Calculated properties

Task: estimate the PBEsol result for Ca2FePbO6 in No. 87 (remark: not the ground state).
Answer: density 6.072 g/cm³, mean distance to the nearest neighbour 2.007 Å, lattice constant a 5.455 Å, lattice constant c 8.072 Å and mean distance from the Ca site to its 8 nearest neighbours 2.574 Å

Task: estimate the r²SCAN result for Ca4AgGeN2 in No. 38.
Answer: density 3.766 g/cm³, mean distance to the nearest neighbour 2.461 Å, lattice constant a 4.843 Å, lattice constant b 3.536 Å, lattice constant c 18.99 Å and mean distance from the Ge site to its 2 nearest neighbours 2.639 Å

Q: What does r²SCAN give for SrAgCl6 in No. 166?
A: The density is 3.196 g/cm³, the mean distance to the nearest neighbour is 2.516 Å, the lattice constant a is 9.912 Å, the lattice constant c is 7.476 Å and the mean distance from the Sr site to its 6 nearest neighbours is 2.987 Å.

Q: What does r²SCAN give for W8Co in I4/mmm?
A: The density is 18.16 g/cm³, the mean distance to the nearest neighbour is 2.706 Å, the lattice constant a is 9.414 Å, the lattice constant c is 3.158 Å and the mean distance from the W site to its 14 nearest neighbours is 2.906 Å.

Q: What does r2SCAN+D3(BJ) give for ZrW3S5Te3 in P3m1?
A: The density is 7.738 g/cm³, the mean distance to the nearest neighbour is 2.534 Å, the lattice constant a is 3.346 Å, the lattice constant c is 26.24 Å and the mean distance from the W site to its 6 nearest neighbours is 2.529 Å.

Task: estimate the r²SCAN result for Cd2HfZrN4 in Imma (Imma order with 62% unlike pairs).
Answer: density 9.035 g/cm³, mean distance to the nearest neighbour 2.266 Å, lattice constant a 6.568 Å, lattice constant b 9.380 Å and lattice constant c 6.570 Å

Q: What does r²SCAN give for La4Au3Cu in No. 25?
A: The density is 9.258 g/cm³, the mean distance to the nearest neighbour is 3.089 Å, the lattice constant a is 3.989 Å, the lattice constant b is 4.761 Å, the lattice constant c is 11.43 Å and the mean distance from the Au site to its first shell of neighbours is 3.153 Å.

Q: What does r2SCAN+D3(BJ) give for NiSe2 in No. 164?
A: The density is 6.731 g/cm³, the mean distance to the nearest neighbour is 2.381 Å, the lattice constant a is 3.544 Å, the lattice constant c is 4.913 Å and the mean distance from the Se site to its 3 nearest neighbours is 2.381 Å.
In the lab, NiSe2 (pyrite, Pa-3) shows a density of 6.792 g/cm³ (powder, X-ray).

Q: What does PBEsol give for CsScS2 in No. 194?
A: The density is 4.051 g/cm³, the mean distance to the nearest neighbour is 2.792 Å, the lattice constant a is 3.828 Å and the mean distance from the Sc site to its 6 nearest neighbours is 2.603 Å.

Task: estimate the PBEsol result for B20 MnSi ((110) biaxial strain, ε = -0.5%).
Answer: density 6.163 g/cm³, mean distance to the nearest neighbour 2.263 Å, shortest distance from Si to its first shell of neighbours 2.258 Å, longest distance from Si to its first shell of neighbours 2.779 Å and strain normal to the (110) plane 0.284 %
As measured, unstrained MnSi (P213) has a density of 5.9 g/cm³ (given as specific gravity).

Q: What does r²SCAN give for MoPtAgAl in No. 216?
A: The density is 11.23 g/cm³, the mean distance to the nearest neighbour is 2.734 Å, the lattice constant a is 6.315 Å and the mean distance from the Mo site to its 8 nearest neighbours is 2.734 Å.

Q: What does PBEsol give for LuSc2ZnN in No. 123?
A: The density is 6.558 g/cm³, the mean distance to the nearest neighbour is 2.385 Å, the lattice constant a is 4.367 Å, the lattice constant c is 4.571 Å and the mean distance from the Lu site to its 2 nearest neighbours is 2.286 Å.

Q: What does PBEsol give for HfTaNbN3 in No. 156?
A: The density is 12.72 g/cm³, the mean distance to the nearest neighbour is 2.196 Å, the lattice constant a is 3.121 Å, the lattice constant c is 7.650 Å and the mean distance from the Hf site to its 6 nearest neighbours is 2.217 Å.

Q: What does r²SCAN give for FeBi2O6 in Pnnm?
A: The density is 7.323 g/cm³, the mean distance to the nearest neighbour is 1.947 Å, the lattice constant a is 5.350 Å, the lattice constant b is 5.708 Å, the lattice constant c is 8.462 Å and the mean distance from the Fe site to its 6 nearest neighbours is 1.864 Å.

Task: estimate the PBEsol result for AgSbTe2 in No. 38.
Answer: density 7.570 g/cm³, mean distance to the nearest neighbour 2.866 Å, lattice constant a 4.225 Å, lattice constant b 5.926 Å, lattice constant c 8.496 Å and shortest distance from Ag to another atom 2.815 Å
Measurements on AgSbTe2 (Fm-3m) find a density of 7.12 g/cm³ (X-ray density).

Q: What does r²SCAN give for Ca2Pt4AgSb3 in No. 115?
A: The density is 10.08 g/cm³, the mean distance to the nearest neighbour is 2.769 Å, the lattice constant a is 4.559 Å, the lattice constant c is 10.57 Å and the mean distance from the Pt site to its first shell of neighbours is 2.649 Å.

Q: What does PBEsol give for L10 NiFe in No. 123 (remark: not the ground state)?
A: The density is 8.966 g/cm³, the mean distance to the nearest neighbour is 2.457 Å, the lattice constant a is 2.457 Å, the lattice constant c is 3.515 Å and the mean distance from the Ni site to its 12 nearest neighbours is 2.466 Å.
Experiment gives it a = 2.533, c = 3.582 Å (tetrataenite, tetraauricupride type, primitive tetragonal cell, Z=1). Experiment gives NiFe (tetrataenite, P4/mmm) a density of 8.275 g/cm³ (calculated from cell).

Q: What does PBEsol give for rock salt LaBi?
A: The density is 8.197 g/cm³, the mean distance to the nearest neighbour is 3.278 Å, the lattice constant a is 6.557 Å and the mean distance from the La site to its 6 nearest neighbours is 3.278 Å.
As measured, it has a = 6.57 Å (NaCl type (B1)).

Q: What does r²SCAN give for Zr4WN4 in No. 87?
A: The density is 8.803 g/cm³, the mean distance to the nearest neighbour is 2.220 Å, the lattice constant a is 7.049 Å, the lattice constant c is 4.592 Å and the mean distance from the W site to its 4 nearest neighbours is 2.202 Å.

Task: estimate the HSE06+D3 result for FeGaI6 in No. 8 (at a pressure of 2 GPa).
Answer: density 4.874 g/cm³, mean distance to the nearest neighbour 2.509 Å, shortest distance from Ga to its first shell of neighbours 2.477 Å, longest distance from Ga to its first shell of neighbours 2.640 Å and change in volume -20.06 %

Task: estimate the r²SCAN result for Li2Lu2Pd2PbSi in No. 160.
Answer: density 9.688 g/cm³, mean distance to the nearest neighbour 2.718 Å, lattice constant a 4.611 Å, lattice constant c 22.68 Å and mean distance from the Pb site to its 8 nearest neighbours 2.878 Å

Task: estimate the r²SCAN result for Cu3TeSe3Br in No. 160.
Answer: density 5.623 g/cm³, mean distance to the nearest neighbour 2.430 Å, lattice constant a 7.769 Å, lattice constant c 10.76 Å and mean distance from the Cu site to its 4 nearest neighbours 2.447 Å

Q: What does PBEsol give for CrHfF6 in No. 148?
A: The density is 4.302 g/cm³, the mean distance to the nearest neighbour is 1.999 Å, the lattice constant a is 5.725 Å, the lattice constant c is 14.05 Å and the mean distance from the Cr site to its 6 nearest neighbours is 2.068 Å.

Task: estimate the rev-vdW-DF2 result for ZnBi in No. 51.
Answer: density 9.713 g/cm³, mean distance to the nearest neighbour 2.876 Å, lattice constant a 5.268 Å, lattice constant b 4.222 Å, lattice constant c 8.436 Å and mean distance from the Zn site to its first shell of neighbours 2.995 Å